Formula & Symmetry & System & Theory & Remark & Result \\
\hline
Ru$_{3}$PtPd$_{2}$Si$_{3}$ & Pm & $\mathrm{Ag_{Pt}}$, 1 in 4 & r²SCAN & - & a-axis lattice constant 6.108 Å; lattice constant b 3.762 Å; c-axis length 6.127 Å; mean dopant-site bond length (CN = 12) 2.754 Å; per-atom volume change ΔV/V$_{0}$ 0.441 % \\
(010)-oriented fergusonite GdNbO$_{4}$ surface & - & 5.5 Å film & HSE06 & - & net magnetization 1.17 μ_B/atom \\
CsCl-type TiCo & - & - & r²SCAN+rVV10 & - & net spin magnetization integrated over the cell 14.05 μB; highest spin magnetic moment among all atomic sites 1.389 μB \\
(110)-oriented Zr$_{2}$Pt$_{3}$Si$_{4}$ surface & Cmce & 7.6 Å film & r²SCAN+SOC & doubtful: it includes the strain energy of another functional's geometry & surface energy σ 1.48 J m⁻² \\
WB & - & (100) thin film, about 10 Å thick & r²SCAN & - & density of states within about 0.2 eV of the Fermi energy 0.402 states/eV per atom \\
MgSnN$_{2}$ & - & (100) thin film, about 9 Å thick ({10-10} on the underlying hexagonal axes), with Ge for the outermost Sn & HSE06 & - & theoretical minimum direct band gap 1.891 eV \\
delta-AuSn & P63/mmc & Cr substituting for Au, 1 in 16 & HISS & - & spin polarization near the Fermi level -5.36 %; highest spin magnetic moment among all atomic sites 4.104 μB \\
Y$_{4}$Bi$_{2}$AsTe & P2/m & - & HSEsol & - & density of states within about 0.4 eV of the Fermi energy 0.268 states/eV per atom \\
Pt4Cu2Al9 & P3m1 & Ga substituting for Al (site 6 of 9), 1 in 27 & PBEsol & - & density of states within about 0.4 eV of the Fermi energy 0.202 states/eV per atom \\
ScSb$_{3}$Se$_{4}$Te$_{2}$ & Pm & - & r²SCAN+D3(BJ) & - & formation energy from the elements -0.65 eV atom⁻¹ \\
Sc2Co3Al & P63/mmc & (10-10) surface, 8.7 Å film & PBEsol & - & surface energy σ 2.26 J m⁻² \\
WMo2STeSe4 & Cm & - & HSE12 & - & theoretical bandgap energy 1.54 eV \\
Au3GaSn & P21/m & - & r²SCAN & - & shortest nearest-neighbor distance 2.639 Å \\
NbV$_{5}$CoRh & Pmm2 & - & PET-OMat-S (machine-learned potential) & - & v$_{t}$ (polycrystal) 3.422 km s⁻¹; θ$_{D}$^el 475.0 K \\
Cd$_{3}$Zn$_{2}$S$_{3}$Se$_{2}$ & Imm2 & - & PET-MAD-S 1.6 (machine-learned potential) & - & V/N 24.2 Å³/atom \\
Co$_{2}$ZnSi & Fm$\bar{3}$m & - & PBEsol & - & incompressibility 227 GPa \\
(11$\bar{2}$0)-oriented BaZnGa surface & P6$_{3}$/mmc & 8.7 Å film & r²SCAN & - & average distance from each atom to its closest neighbor 2.783 Å; slab thickness between the outermost nuclei 6.739 Å; shortest nearest-neighbor distance 2.444 Å \\
Pt$_{4}$ZnAu$_{3}$ & Fmm2 & - & LDA & - & theoretical bandgap energy 0.00 eV \\
Nb5SnGe2 & Fmmm & - & BEEF-vdW & - & density of states within about 0.4 eV of the Fermi energy 0.472 states/eV per atom \\
In3NAsSb & Cm & (010) surface, 8.2 Å film & PBEsol & - & E$_{vac}$ − E$_{CBM}$ 4.25 eV \\
(0001)-oriented Sc$_{4}$Pd$_{2}$Al surface & R$\bar{3}$m & 14.7 Å film & LDA & - & density of states within about 0.2 eV of the Fermi energy 0.764 states/eV per atom \\
L12 Ni$_{3}$Fe & Pm$\bar{3}$m & $\mathrm{Pt_{Fe}}$, 1 in 8 & r²SCAN & - & a-axis lattice constant 3.529 Å; mean dopant-site bond length (CN = 12) 2.542 Å; per-atom volume change ΔV/V$_{0}$ 1.311 % \\
NbW2MoS8 & Pmm2 & neutral S-on-W antisite (site 1 of 2), 24-atom cell, from the pure elements & MS1 & doubtful: it includes the strain energy of another functional's geometry & formation energy E$_{f}$ 6.04 eV \\
MnCu3Al4 & P4/mmm & - & PBEsol+DMFT & - & max. long-lived d moment (PM state) 2.523 μB; largest instantaneous d-shell magnetic moment 2.916 μB \\
SO$_{3}$ & P2$_{1}$/c & $\mathrm{P_{O}}$ (site 2 of 3), 1 in 24 & rVV10 & - & net spin magnetization integrated over the cell 1 μB; highest spin magnetic moment among all atomic sites 0.367 μB \\
BaThSb$_{2}$ & R$\bar{3}$m & - & MACE-MPA-0 (machine-learned potential) & - & V/N 38.0 Å³/atom \\
ScAg$_{2}$Sb & P4/mmm & $\mathrm{V_{Sb}}$[0], 32-atom cell & r²SCAN+SOC & - & density of states within about 0.4 eV of the Fermi energy 0.396 states/eV per atom \\
(100)-oriented TaCo$_{5}$ surface & Cmmm & 7.1 Å film & PET-OMat-S (machine-learned potential) & - & surface energy σ 2.66 J m⁻² \\
Ti2GaN & - & (11-20) film, about 9 Å thick (on the ordered crystal's own axes), with Hf for the outermost Ti & HSE06 & - & net magnetization 0.07 μ_B/atom \\
YAsO$_{4}$ & P6$_{2}$22 & - & MACE-MPA-0 (machine-learned potential) & - & formation energy from the elements -2.33 eV atom⁻¹ \\
(100)-oriented BaNiAuP surface & P4/nmm & 5.8 Å film & PET-OMat-S (machine-learned potential) & - & surface energy σ 0.66 J m⁻² \\
Nb$_{8}$Ir & Fmmm & $\mathrm{V_{Ir}}$[0], 36-atom cell & HSE06 & - & density of states within about 0.4 eV of the Fermi energy 0.838 states/eV per atom \\